DFT results

Within DFT-r2SCAN, monoclinic BiMgF5 [P2_1/c] is found to have a mean Bader basin volume (Bi) of 18.8 Å³, a mean Bader basin volume (Mg) of 4.5 Å³ and a mean Bader basin volume (F) of 14.8 Å³.
monoclinic CaTiO(PO4) [C2/c] was studied in r²SCAN+U, where its mean Bader basin volume (Ca) equals 12.1 Å³, its mean Bader basin volume (Ti) equals 8.4 Å³, its mean Bader basin volume (P) equals 2.8 Å³ and its mean Bader basin volume (O) equals 14.2 Å³.
hexagonal Nb4SiC2As [P-6m2] was studied in DFT-r2SCAN, where its mean Bader basin volume (Nb) equals 12.7 Å³, its mean Bader basin volume (Si) equals 18.9 Å³, its mean Bader basin volume (C) equals 11.8 Å³ and its mean Bader basin volume (As) equals 20.0 Å³.
RbAgSrCl4 [P21/m] was studied in r²SCAN+rVV10, where its mean Bader basin volume (Rb) equals 28.7 Å³, its mean Bader basin volume (Ag) equals 21.7 Å³, its mean Bader basin volume (Sr) equals 19.0 Å³ and its mean Bader basin volume (Cl) equals 32.8 Å³.
Within DFT-r2SCAN, orthorhombic Ir5AuZn6 [Immm] is found to have a mean Bader basin volume (Ir) of 17.9 Å³, a mean Bader basin volume (Au) of 17.7 Å³ and a mean Bader basin volume (Zn) of 9.7 Å³.
Within DFT-r2SCAN, monoclinic Nb4V2Si3C3 [C2/c] is found to have a mean Bader basin volume (Nb) of 12.8 Å³, a mean Bader basin volume (V) of 8.9 Å³, a mean Bader basin volume (Si) of 17.8 Å³ and a mean Bader basin volume (C) of 11.1 Å³.
Within r²SCAN+rVV10, orthorhombic YSc4Sb5 [Immm] is found to have a mean Bader basin volume (Y) of 16.1 Å³, a mean Bader basin volume (Sc) of 12.4 Å³ and a mean Bader basin volume (Sb) of 39.0 Å³.
Within DFT-r2SCAN, monoclinic Ba2BiV2O7(PO4) [P2_1/c] is found to have a mean Bader basin volume (Ba) of 23.6 Å³, a mean Bader basin volume (Bi) of 17.0 Å³, a mean Bader basin volume (V) of 7.5 Å³, a mean Bader basin volume (P) of 3.0 Å³ and a mean Bader basin volume (O) of 15.5 Å³.
bischofite (MgCl2·6H2O) was studied in r²SCAN+rVV10, where its mean Bader basin volume (Mg) equals 4.6 Å³, its mean Bader basin volume (O) equals 18.0 Å³, its mean Bader basin volume (H) equals 2.2 Å³ and its mean Bader basin volume (Cl) equals 31.1 Å³.
Within DFT-r2SCAN, tetragonal Nb2RuB2 [P4/mbm] is found to have a mean Bader basin volume (Nb) of 11.9 Å³, a mean Bader basin volume (Ru) of 15.8 Å³ and a mean Bader basin volume (B) of 9.8 Å³.
Within DFT-r2SCAN, Ni3Zn [I4/mmm] is found to have a mean Bader basin volume (Ni) of 11.2 Å³ and a mean Bader basin volume (Zn) of 10.5 Å³.
tetragonal Cs2RuF6 [I4/mmm] was studied in DFT-r2SCAN, where its mean Bader basin volume (Cs) equals 34.9 Å³, its mean Bader basin volume (Ru) equals 10.3 Å³ and its mean Bader basin volume (F) equals 16.0 Å³.